formula	space group	case	functional	remark	result
SrCaAu2Pb2	P-3m1	-	LDA	-	electronic density of states near the Fermi level (within about 0.2 eV) 0.316 states/eV per atom
Sc2InSe	P63/mmc	-	SG4	-	electronic density of states near the Fermi level (within about 0.2 eV) 0.567 states/eV per atom
TiPt2S3Se3	P3m1	-	rev-vdW-DF2	-	electronic density of states near the Fermi level (within about 0.2 eV) 0.189 states/eV per atom
LuNiPb	P63mc	-	r²SCAN-L	-	electronic density of states near the Fermi level (within about 0.2 eV) 0.742 states/eV per atom
PbSiP2	I-42d	-	LDA+SOC	-	electronic density of states near the Fermi level (within about 0.2 eV) 0.042 states/eV per atom
Hf4Mn	Ibam	-0.5% biaxial strain in the (001) plane	PBEsol	-	electronic density of states near the Fermi level (within about 0.2 eV) 1.157 states/eV per atom; spin polarization around the Fermi energy -7.44 %; largest on-site spin moment 0.595 μ_B; energy relative to the unstrained structure 0.514 meV per atom; ⟨σ∥⟩ (tension positive) -0.814 GPa
Sb3Te4	R-3m	on the lattice of Sb3Se4	r²SCAN+D3(BJ)	-	electronic density of states near the Fermi level (within about 0.2 eV) 0.459 states/eV per atom
Zr4Co4AlGa	C2/m	-	PBEsol	-	electronic density of states near the Fermi level (within about 0.2 eV) 0.990 states/eV per atom
Nb8Mn	I4/mmm	-	HSE12s	-	electronic density of states near the Fermi level (within about 0.2 eV) 0.971 states/eV per atom
Sc2Ru6B	Fm-3m	-	LAK	-	electronic density of states near the Fermi level (within about 0.2 eV) 1.172 states/eV per atom
Ta3NbW2Pt2	Pmm2	-	optB88-vdW	-	electronic density of states near the Fermi level (within about 0.2 eV) 0.793 states/eV per atom
AgNiIn2	P3m1	at 16 GPa	PBEsol	doubtful: the k-mesh, or the interpolation on it, may be too coarse	electronic density of states near the Fermi level (within about 0.2 eV) 0.438 states/eV per atom; mean Fermi velocity ⟨vF⟩ 6.256 10⁵ m/s